First-principles data

[PET-OMat-S (machine-learned potential)] Zr2CoAs4 in P-4m2: elastic stiffness c44 = 52.92 GPa, Poisson's ratio from the Hill-averaged bulk and shear moduli = 0.336, speed of sound (longitudinal, polycrystalline) = 4.897 km/s, transverse sound velocity v_t of the polycrystalline aggregate = 2.435 km/s, Θ_D (elastic) = 309.8 K
[MACE-MPA-0 (machine-learned potential)] MgSn3S2Se2 in R3m: elastic stiffness c44 = 27.25 GPa, Poisson's ratio from the Hill-averaged bulk and shear moduli = 0.323, speed of sound (longitudinal, polycrystalline) = 3.858 km/s, transverse sound velocity v_t of the polycrystalline aggregate = 1.974 km/s, Θ_D (elastic) = 225.7 K
[SevenNet-0 (machine-learned potential)] MgCd2ZnS4 in R3m: elastic stiffness c44 = 16.05 GPa, Poisson's ratio from the Hill-averaged bulk and shear moduli = 0.348, speed of sound (longitudinal, polycrystalline) = 4.627 km/s, transverse sound velocity v_t of the polycrystalline aggregate = 2.231 km/s, Θ_D (elastic) = 259.2 K
[PET-OMAD-S (machine-learned potential)] Sc3GaAl3Ge2 in P-62m: elastic stiffness c44 = 51.14 GPa, Poisson's ratio from the Hill-averaged bulk and shear moduli = 0.293, speed of sound (longitudinal, polycrystalline) = 5.571 km/s, transverse sound velocity v_t of the polycrystalline aggregate = 3.016 km/s, Θ_D (elastic) = 385.6 K
[PET-OMAD-S (machine-learned potential)] InB2N2P in I-4m2: elastic stiffness c44 = 115.1 GPa, Poisson's ratio from the Hill-averaged bulk and shear moduli = 0.265, H_V (empirical estimate) = 15.07 GPa, speed of sound (longitudinal, polycrystalline) = 7.839 km/s, transverse sound velocity v_t of the polycrystalline aggregate = 4.433 km/s, Θ_D (elastic) = 667.2 K
[PET-OMat-S (machine-learned potential)] Pd3AgCu2 in P-3m1: elastic stiffness c44 = 44.41 GPa, Poisson's ratio from the Hill-averaged bulk and shear moduli = 0.337, speed of sound (longitudinal, polycrystalline) = 4.446 km/s, transverse sound velocity v_t of the polycrystalline aggregate = 2.204 km/s, Θ_D (elastic) = 301.0 K
[rVV10] Sn2PtS4Se2 in P3m1: elastic stiffness c44 = 11.88 GPa, Poisson's ratio from the Hill-averaged bulk and shear moduli = 0.277
[N12] IrGa2 in Fm-3m: elastic stiffness c44 = 38.94 GPa, Poisson's ratio from the Hill-averaged bulk and shear moduli = 0.406, speed of sound (longitudinal, polycrystalline) = 4.177 km/s, transverse sound velocity v_t of the polycrystalline aggregate = 1.665 km/s, Θ_D (elastic) = 219.4 K
[MACE-MPA-0 (machine-learned potential)] Ga4SbPBi2 in I-4: elastic stiffness c44 = 32.41 GPa, Poisson's ratio from the Hill-averaged bulk and shear moduli = 0.301, speed of sound (longitudinal, polycrystalline) = 3.630 km/s, transverse sound velocity v_t of the polycrystalline aggregate = 1.937 km/s, Θ_D (elastic) = 211.0 K
[PBEsol] In6AlAs6Bi in R3m: elastic stiffness c44 = 21.15 GPa, Poisson's ratio from the Hill-averaged bulk and shear moduli = 0.297, speed of sound (longitudinal, polycrystalline) = 3.903 km/s, transverse sound velocity v_t of the polycrystalline aggregate = 2.098 km/s, Θ_D (elastic) = 227.9 K
[r2SCAN] chalcopyrite CuTlSe2: elastic stiffness c44 = 28.27 GPa, maximum zone-centre vibrational frequency of the computational cell = 190.8 cm-1, Poisson's ratio from the Hill-averaged bulk and shear moduli = 0.317, speed of sound (longitudinal, polycrystalline) = 3.252 km/s, transverse sound velocity v_t of the polycrystalline aggregate = 1.682 km/s, Θ_D (elastic) = 190.0 K
[MACE-MPA-0 (machine-learned potential)] Hf2SiP3 in P-4m2: elastic stiffness c44 = 72.66 GPa, Poisson's ratio from the Hill-averaged bulk and shear moduli = 0.258, speed of sound (longitudinal, polycrystalline) = 5.687 km/s, transverse sound velocity v_t of the polycrystalline aggregate = 3.247 km/s, Θ_D (elastic) = 421.7 K
[PET-OMAD-S (machine-learned potential)] MgPb3SnS5 in R3m: elastic stiffness c44 = 45.95 GPa, Poisson's ratio from the Hill-averaged bulk and shear moduli = 0.288, speed of sound (longitudinal, polycrystalline) = 3.834 km/s, transverse sound velocity v_t of the polycrystalline aggregate = 2.091 km/s, Θ_D (elastic) = 242.2 K
[PET-OMat-S (machine-learned potential)] ZnCN2 in R-3m: elastic stiffness c44 = 13.29 GPa, maximum zone-centre vibrational frequency of the computational cell = 2055 cm-1, Poisson's ratio from the Hill-averaged bulk and shear moduli = 0.357
[PBEsol] CdZn2Se2Te in P3m1: elastic stiffness c44 = 16.98 GPa, Poisson's ratio from the Hill-averaged bulk and shear moduli = 0.333, speed of sound (longitudinal, polycrystalline) = 3.765 km/s, transverse sound velocity v_t of the polycrystalline aggregate = 1.882 km/s, Θ_D (elastic) = 212.0 K
[PBEsol] MgAu2Al in Fm-3m: elastic stiffness c44 = 52.08 GPa, Poisson's ratio from the Hill-averaged bulk and shear moduli = 0.383, speed of sound (longitudinal, polycrystalline) = 3.728 km/s, transverse sound velocity v_t of the polycrystalline aggregate = 1.623 km/s, Θ_D (elastic) = 214.6 K
[PET-OMAD-S (machine-learned potential)] MoCuZn2 in P4/mmm: elastic stiffness c44 = 93.08 GPa, Poisson's ratio from the Hill-averaged bulk and shear moduli = 0.377, speed of sound (longitudinal, polycrystalline) = 4.860 km/s, transverse sound velocity v_t of the polycrystalline aggregate = 2.163 km/s, Θ_D (elastic) = 306.9 K
[HSE06] SnSiC in P-3m1: elastic stiffness c44 = 53.71 GPa, Poisson's ratio from the Hill-averaged bulk and shear moduli = 0.220, speed of sound (longitudinal, polycrystalline) = 6.461 km/s, transverse sound velocity v_t of the polycrystalline aggregate = 3.873 km/s, Θ_D (elastic) = 490.0 K
[MACE-MPA-0 (machine-learned potential)] Mg3Mn2HgTe6 in P3m1 (remark: not the ground state): elastic stiffness c44 = 10.36 GPa, Poisson's ratio from the Hill-averaged bulk and shear moduli = 0.346, speed of sound (longitudinal, polycrystalline) = 3.414 km/s, transverse sound velocity v_t of the polycrystalline aggregate = 1.657 km/s, Θ_D (elastic) = 170.0 K
[MACE-MPA-0 (machine-learned potential)] Mo8Pd in I4/mmm: elastic stiffness c44 = 71.61 GPa, Poisson's ratio from the Hill-averaged bulk and shear moduli = 0.381, speed of sound (longitudinal, polycrystalline) = 5.877 km/s, transverse sound velocity v_t of the polycrystalline aggregate = 2.574 km/s, Θ_D (elastic) = 345.6 K
[SevenNet-l3i5 (machine-learned potential)] Cs2RbNa3As2 in R-3m: elastic stiffness c44 = 5.75 GPa, maximum zone-centre vibrational frequency of the computational cell = 237.4 cm-1, Poisson's ratio from the Hill-averaged bulk and shear moduli = 0.317, speed of sound (longitudinal, polycrystalline) = 2.517 km/s, transverse sound velocity v_t of the polycrystalline aggregate = 1.304 km/s, Θ_D (elastic) = 126.6 K
[PET-OMAD-S (machine-learned potential)] Rh2PdAl3 in P4/mmm: elastic stiffness c44 = 101.3 GPa, Poisson's ratio from the Hill-averaged bulk and shear moduli = 0.327, speed of sound (longitudinal, polycrystalline) = 5.763 km/s, transverse sound velocity v_t of the polycrystalline aggregate = 2.923 km/s, Θ_D (elastic) = 410.3 K
[PET-OMAD-S+D3(BJ) (machine-learned potential)] BaCdOS in P63mc: elastic stiffness c44 = 25.43 GPa, Poisson's ratio from the Hill-averaged bulk and shear moduli = 0.335, speed of sound (longitudinal, polycrystalline) = 4.013 km/s, transverse sound velocity v_t of the polycrystalline aggregate = 2.000 km/s, Θ_D (elastic) = 236.7 K
[PET-OMat-S (machine-learned potential)] Mg2PbSe4 in I-42m: elastic stiffness c44 = 16.64 GPa, Poisson's ratio from the Hill-averaged bulk and shear moduli = 0.268, speed of sound (longitudinal, polycrystalline) = 2.776 km/s, transverse sound velocity v_t of the polycrystalline aggregate = 1.562 km/s, Θ_D (elastic) = 165.9 K